Computed values

According to PBEsol+SOC, orthorhombic copper metagermanate (space group Pmma, No. 51) (+1% biaxial strain in the (001) plane) (remark: not the ground state) has a largest spin moment on one atom of 0.613 μB and a largest orbital moment on one atom, in size of 0.059 μB. According to HSE, orthorhombic Sr2MnO3 (space group Immm, No. 71) (remark: doubtful: the k-mesh, or the interpolation on it, may be too coarse) has a largest spin moment on one atom of 3.466 μB. At the r²SCAN level, cubic Ba2CrSbO6 (space group Fm-3m, No. 225) (+1.5% biaxial strain in the (111) plane) shows a largest spin moment on one atom of 2.600 μB, an energy relative to the unstrained cell of 6.396 meV/atom and a mean in-plane stress, positive in tension of 5.075 GPa. According to DSH, rhombohedral ScFeB2O6 (space group R-3, No. 148) (remark: not the ground state) has a largest spin moment on one atom of 4.433 μB. At the optB88-vdW level, tetragonal Tl2MnCl5Br (space group I4mm, No. 107) (on the lattice of Cs2MnCl5Br) shows a largest spin moment on one atom of 2.846 μB. According to HSE, orthorhombic Ru2NiPtO8 (space group Immm, No. 71) (on the lattice of Ru2PdPtO8) has a largest spin moment on one atom of 1.723 μB. At the LDA+SOC level, rhombohedral La6IrO12 (space group R-3, No. 148) (+2.4% uniaxial strain along [0001]) shows a largest spin moment on one atom of 1.179 μB and a largest orbital moment on one atom, in size of 0.158 μB. According to mBJ, rhombohedral ZnCrF6 (space group R-3, No. 148) (+1.2% uniaxial strain along [0001]) has a largest spin moment on one atom of 1.601 μB. At the HSEsol level, rhombohedral nickel metasilicate (space group R-3, No. 148) shows a largest spin moment on one atom of 1.724 μB. According to r²SCAN, trigonal BaCo2F6 (space group P-31m, No. 162) (+0.8% uniaxial strain along [11-20]) has a largest spin moment on one atom of 2.700 μB, an energy relative to the unstrained cell of 0.121 meV/atom and a uniaxial stress, positive in tension of 0.310 GPa. At the HSE level, Pb3FeNb2O9 (space group P-3m1) (on the lattice of Ba3FeNb2O9) shows a largest spin moment on one atom of 3.709 μB. At the HSE level, orthorhombic Ca3Ni2O5 (space group Immm, No. 71) shows a largest spin moment on one atom of 0.001 μB. According to HSE06+D3(BJ), monoclinic WV2S2Se4 (space group Cm, No. 8) (on the lattice of WMo2S2Se4) has a largest spin moment on one atom of 1.317 μB. According to HSE, triclinic Li2ReBr5Cl (space group P1, No. 1) (remark: not the ground state) has a largest spin moment on one atom of 2.171 μB. At the r²SCAN level, rhombohedral BiFeO3 (space group R3c) (-1% uniaxial strain along [0001]) shows a largest spin moment on one atom of 3.878 μB. In experiments on unstrained BiFeO3 (perovskite, R3c), the ordered moment is 3.7 μB (for Fe, neutron diffraction). At the r²SCAN level, magnetite (Fe3O4) (space group Fd-3m) (remark: doubtful: the run may have ended in a false, metastable or unconverged electronic or spin state) shows a largest spin moment on one atom of 3.962 μB. As measured, it has an ordered moment of 3.82 μB (single crystal, for Fe, 298 K, A (tetrahedral) site, 1.2% Ti, room temperature uncertain). At the revTPSS level, rhombohedral SrVF6 (space group R-3m, No. 166) (+2% biaxial strain in the (11-20) plane, other dimensions held) shows a largest spin moment on one atom of 0.917 μB. According to HSE, orthorhombic FeBiO4 (space group Cmmm, No. 65) has a largest spin moment on one atom of 4.219 μB. According to WC, tetragonal MnBeZn2O4 (space group I-42m, No. 121) has a largest spin moment on one atom of 3.874 μB. At the HSE level, rhombohedral CdRhF6 (space group R-3, No. 148) shows a largest spin moment on one atom of 0.798 μB. At the DD-r2SCANH level, K2MnCl4Br2 (space group I4/mmm) shows a largest spin moment on one atom of 3.520 μB. According to BLYP, cubic VPt (space group Pm-3m, No. 221) (on the lattice of VRu) has a largest spin moment on one atom of 1.465 μB. According to GGA-PBEsol, rhombohedral Pr2AlNiO6 (space group R-3, No. 148) has a largest spin moment on one atom of 1.591 μB. At the MS1 level, AgCu2GaO4 (space group I-42m) shows a largest spin moment on one atom of 0.696 μB.